Calculations on the gas-phase reaction GeMe3(OAc) → GeMe3 + OAc with PBE0-D3(BJ) yield a shortest Ge-O distance to the leaving ligand in the reactant of 1.850 Å, a longest Ge-O distance to the leaving ligand in the reactant of 2.896 Å, a total Wiberg-Mayer bond order to the leaving ligand of 0.67, a relaxed force constant of the bond that breaks of 259 N/m, a Bader charge on the leaving ligand in the reactant of -0.72 e and an electronic dissociation energy to unrelaxed fragments of 446 kJ/mol.
With DFT (PBEsol), we obtain for Pca2₁ Hf0.5Zr0.5O2 with Ga on 12.5% and Nb on 12.5% of the cation sites (at zero stress, single quasirandom Hf12Zr12Ga4Nb4O64 supercell without domain walls, tensor axes: 1 long axis, 3 along P (P = 0 in fluorite)) (remark: not checked against measurements) an elastic constant C44 of 69 GPa, an elastic constant C55 of 59 GPa and an elastic constant C66 of 95 GPa.
Calculations on substitutional O on one Si site 4.1 Å below the Si-terminated NbSi2(10-12) surface (O displaced from the lattice site after relaxation) with rev-vdW-DF2 (remark: this method missed its lab check on pure metals) yield a substitution energy (O taken from gaseous H2O minus H2, Si returned to solid Si) of 2.59 eV.
Calculations on the gas-phase reaction [Al(OiPr)3]2 → 2 Al(OiPr)3 with ωB97M(2)//PBE0-D3(BJ) (remark: not checked against measurements) yield a dissociation enthalpy at 298 K of 280.8 kJ/mol.
Calculations on a Zn atom (neighbours O at 1.97, 2.04, 2.08 and 2.16 Å; nearest metal Ga at 3.15 Å; 3.43 Å from the defect) at interstitial H (charge +1; as a hydroxyl; nearest metals Ga at 2.4 Å, In at 2.7 Å, In at 2.7 Å, Ga at 3.0 Å and Zn at 3.3 Å) in amorphous 1:3:2 indium-gallium-zinc oxide with LAK ΔSCF on r²SCAN geometries (remark: not checked against measurements; a learned potential made the glass; without the cell's charged background, about 0.2 eV higher per unit of positive charge) yield a core-level Zn 2p binding-energy shift (relative to its element's mean in the defect-free film) of 0.60 eV.
With r²SCAN+rVV10, we obtain for the reaction N-H* + Ge2H6 → N-GeH3* + GeH4 on amorphous Si3N4 with 4.3 NH2 and 4.3 NH per 100 Å² of surface (surface cell area 1.16 nm²) (remark: not checked against measurements; its edge-sharing tetrahedra may be unusually reactive; one patch of a glass that a learned potential made; the slab has a lower form) a reaction energy (from the separated reactants to the adsorbed products) of -0.19 eV, a reaction energy (from the separated reactants to the separated products) of 0.11 eV and a desorption energy of the gaseous product of 0.30 eV.
Calculations on a pseudomorphic Os overlayer on Ir(111) with r²SCAN+rVV10 yield a biaxial misfit strain (positive if stretched) (against its own hcp (0001)) of -0.7 %.
With harmonic transition-state theory on r²SCAN+rVV10//rev-vdW-DF2, we obtain for the reaction Ir(CH3)(CO)3* + H* → Ir(CO)3* + CH4* on Al/Ir-terminated IrAl(110) (remark: the same calculation in rev-vdW-DF2 missed its lab check on barriers) a log10 of the forward rate constant in s⁻¹ (200 °C, per site at unit coverages) of 1.0, a log10 of the forward rate constant in s⁻¹ (300 °C, per site at unit coverages) of 3.1, a log10 of the forward rate constant in s⁻¹ (400 °C, per site at unit coverages) of 4.6 and a log10 of the backward rate constant in s⁻¹ (300 °C, per site at unit coverages) of 1.9.
Calculations on one added water molecule (whole or as two hydroxyls) in amorphous In-Ga oxide (In:Ga = 1:1) (Fermi level at the conduction band minimum, against water vapour) with r2SCAN meta-GGA (remark: a learned potential made the glass; not checked against measurements, and a related check on crystals missed; without dispersion) yield a standard deviation over sites beside voids of the formation energy (charge 0, as two hydroxyls) of 0.21 eV and a standard deviation over sites beside voids of the formation energy (charge 0, as a whole molecule) of 0.29 eV.
With r²SCAN+rVV10, we obtain for a free-standing (0001) film of 8 cation layers cut from layered hexagonal (P63/mmc) GaN (indices based on a 3.3 × 3.3 × 4.7 Å unit cell, bare surfaces) (remark: the same calculation in HSE06 missed its lab check; the k-mesh can miss a band edge) an ionisation energy (from the bulk band edge, mean of both faces) of 5.00 eV.
Calculations on gaseous Zn(NH2) (name: amidozinc) with ωB97M-V//ωB97X-D3(BJ) yield a Zn 4s share of the orbital emptied by vertical ionization of 62 %, a N 2p share of the orbital emptied by vertical ionization of 23 %, a share of the orbital emptied by vertical ionization that lies outside the free atoms' occupied shells of 12 % and a root-mean-square radius of the orbital emptied by vertical ionization of 1.8 Å.
With PBEsol on rescaled r²SCAN geometries, we obtain for a free-standing 0.72 nm thick (110) film of Al3Sc in Pm-3m (5 atomic layers, both faces Al-terminated, with 4.2 N atoms/nm² adsorbed in an ordered layer on the top face, 300 K, current along [1-10]) (remark: not checked against measurements) a ballistic conductance per width of 3.83 G₀/nm, a ballistic conductance per cross-sectional area of 0.412 ×10¹⁵ S/m², a ratio to the bulk's ballistic conductance per area of 0.715, a ratio to the bulk's conductivity (at the same constant relaxation time) of 0.333 and a ratio to the clean film's ballistic conductance (along the same crystal direction) of 0.625.
Calculations on the gas-phase reaction TaCl4(iPr-amd) → TaCl4 + iPr-amd (iPr-amd: N,N'-diisopropylacetamidinato) with CCSD(T)//PBE0-D3(BJ) (remark: not checked against measurements) yield a bond dissociation enthalpy at 298 K of 402.7 kJ/mol.
With r²SCAN+rVV10, we obtain for an orthorhombic (Pca2_1) Hf0.5Zr0.5O2(001) ferroelectric capacitor with Mo(110) electrodes at zero bias (8 cation planes thick, ordered alloy, bcc Mo strained to fit the film, abrupt single-domain model, polarization counted from cubic fluorite, with Al in place of all the outermost cations and 1/2 O removed for each outermost cation at its top interface, polarized toward the top interface, at the interface that the polarization points toward) (remark: not checked against measurements) a distance from the film's outermost cations to the electrode's first plane of 2.45 Å, a buckling of the electrode's first plane of 0.30 Å, a Bader charge of the nearer half of the electrode of 0.48 e/nm², a mean Bader charge of the film's outermost O of -1.40 e and a greatest height of the film's O beyond its outermost cations of 1.22 Å.
Calculations on SiCl2N(C(CH3)(NCH3))(CH3)* → Me-amd* + SiCl2* on the Si-terminated NiSi2(111) surface (Me-amd: N,N'-dimethylacetamidinate) with r²SCAN+rVV10//rev-vdW-DF2 (remark: the same calculation in rev-vdW-DF2 missed its lab check) yield an activation barrier from the adsorbed reactant of 0.93 eV.
Calculations on single Na atom on free-standing monolayer 1H-MoS2 with a single Mo vacancy with rev-vdW-DF2 on r²SCAN+rVV10 geometries (remark: not checked against measurements; leaving the opening costs more) yield a barrier to pass through the sheet from where it lands of 1.02 eV.
With transition-state theory on r²SCAN-D4//PBE0-D3(BJ), we obtain for the gas-phase reaction Ge(OtBu)4 + H2O → Ge(OH)(OtBu)3 + tBuOH (remark: not checked against measurements; the barrier from the reactants' complex may be much higher) a log10 of the rate per molecule in s⁻¹ under 100 Pa of the co-reactant (200 °C) of -5.7, a log10 of the rate per molecule in s⁻¹ under 100 Pa of the co-reactant (300 °C) of -4.3 and a log10 of the rate per molecule in s⁻¹ under 100 Pa of the co-reactant (400 °C) of -3.3.
Calculations on 3C-SiC (F-43m) at a substitutional As doping level of 7.6×10²⁰/cm³ (1.56% of C sites) (periodically doped with neutral impurities, r2SCAN cell parameters from before doping, excluding SOC) with HSE06 on r²SCAN geometries (remark: this method missed its lab check) yield an optical effective mass of the electrons of 0.329 m_e and a unscreened plasma energy of 1.78 eV.
With harmonic transition-state theory on RPBE//rev-vdW-DF2, we obtain for the reaction SiH2CH3* → CH3* + SiH2* on Ni/Si-terminated NiSi(111) a log10 of the forward rate constant in s⁻¹ (200 °C) of 1.4, a log10 of the forward rate constant in s⁻¹ (300 °C) of 3.3, a log10 of the forward rate constant in s⁻¹ (400 °C) of 4.6 and a log10 of the backward rate constant in s⁻¹ (300 °C, per site at unit coverages) of 0.3.
With rev-vdW-DF2, we obtain for the reaction RuO(tmm)* → Ru(tmm)* + O* on Ru(10-15) (tmm: trimethylenemethane) a Ru-O distance in the transition state (breaking bond) of 2.85 Å, a magnitude of the transition state's imaginary frequency (rigid slab) of 187 cm-1, a net Bader charge on the adsorbate in the transition state of -1.13 e and a zero-point correction to the forward barrier of -0.03 eV.
With ωB97X-D3(BJ), we obtain for gaseous Hf(NCO)2 (name: bis(isocyanato)hafnium) a zero-point energy of 0.706 eV, a lowest harmonic wavenumber of 19 cm-1 and a highest harmonic wavenumber of 2340 cm-1.
Calculations on gas-phase ligand exchange between SiCl(CH3)3 and SiH2Cl2 to form SiCl2(CH3)2 and SiH2ClCH3 with PW6B95-D3(BJ)//ωB97X-D3(BJ) (remark: not checked against measurements) yield a reaction enthalpy at 298 K of -12.7 kJ/mol.
With PBE0-D3(BJ)//ωB97X-D3(BJ), we obtain for gas-phase negative ion formation via e⁻ + SiBrI3 → SiBrI2⁻ + I (remark: not checked against measurements) a thermochemical threshold energy at 0 K of -0.26 eV.
Calculations on the twin lamella three spacings thick on (111) in indium antimonide in F-43m, no. 216 (both boundaries taken together) with HSE06 on r²SCAN geometries (remark: not checked against measurements; the cell has little or no gap) yield a fault energy of 31.2 mJ/m².